{"compound": "ordered Sn0.25Si0.75C", "space_group": "P-43m", "method": "PET-OMat-S+D3(BJ) (machine-learned potential)", "bulk modulus [GPa]": 188}
{"compound": "B2NP", "space_group": "R3m", "method": "PET-OMat-S (machine-learned potential)", "bulk modulus [GPa]": 216}
{"compound": "Ni6Pd6CoFeV2", "space_group": "I-42m", "method": "MACE-MPA-0 (machine-learned potential)", "bulk modulus [GPa]": 194}
{"compound": "Al2In2SbPAs2", "space_group": "Pm", "method": "MACE-MPA-0 (machine-learned potential)", "bulk modulus [GPa]": 61}
{"compound": "NiCoCaAs2", "space_group": "I-4m2", "method": "PET-OMat-S (machine-learned potential)", "bulk modulus [GPa]": 83}
{"compound": "Sn3PbO8", "space_group": "Cmmm", "method": "SevenNet-0 (machine-learned potential)", "bulk modulus [GPa]": 151}
{"compound": "GaSb (gallium antimonide)", "method": "DFT (PBEsol)", "bulk modulus [GPa]": 51, "measured": "bulk modulus 56.4 GPa (single crystal, 298 K, from single-crystal elastic constants)"}
{"compound": "Bi2In2Ni3", "space_group": "C2/m", "method": "SevenNet-l3i5 (machine-learned potential)", "bulk modulus [GPa]": 89}